DFT results

rVV10 run on PbMnBr2I2 (C2/m) finished: formation energy from the elements = -0.95 eV atom⁻¹
GGA-PBEsol run on Lu₂S₂Se (Immm, no. 71) finished: atomic volume = 24.8 A^3/atom
r²SCAN run on Zn₂SrCs₂Se₄ (C2/m, no. 12) finished: electron effective mass = 0.26 m_0
GGA-PBEsol run on WSi (P4/nmm, no. 129) (remark: without LO-TO splitting) finished: ω_max(Γ) = 385 cm⁻¹